First-principles data

We ran LAK on r2SCAN geometries on an O atom (bonded to 2 In and 2 Zn; 2.95 Å from the defect) at an O vacancy holding one H (charge -1; as H on metal; the missing O was bonded to 3 In; nearest metals In at 2.0 Å, In at 2.2 Å, In at 2.3 Å, Ga at 3.2 Å and Zn at 3.6 Å) in low-density a-InGaZnO4 (ρ = 4.75 g/cm³) (remark: such values missed their lab check; a learned potential made the glass; it may ionize in a larger cell; metals trap two of the electrons, and in HSE06 such forms are almost never as stable as charge +1; the sign means little, as η is near 1) and found that its ¹⁷O quadrupole coupling constant (C_Q) is -2.09 MHz.
When the reaction O-H* + AlMe3 → O-AlMe2* + CH4 (AlMe3 = trimethylaluminium) at a full inhibitor layer of (dimethylamino)trimethylsilane (bound by SiMe3(NMe2) + H* → SiC3H9* + C2H7N; 2.8 per nm²) on a-SiO2 (4.1 OH/nm²) (1.45 nm² surface unit cell, gas-phase pressure of 10 Pa) is calculated with transition-state theory on r2SCAN+rVV10 (remark: not checked against measurements; one patch of a glass that a learned potential made; the slab has a lower form; with estimated vibrations), the log10 of the site-normalized net reaction rate in s⁻¹ at 150 °C, with competing channels neglected is -8.8, the log10 of the site-normalized net reaction rate in s⁻¹ at 250 °C, with competing channels neglected is -7.8 and the log10 of the site-normalized net reaction rate in s⁻¹ at 350 °C, with competing channels neglected is -7.1.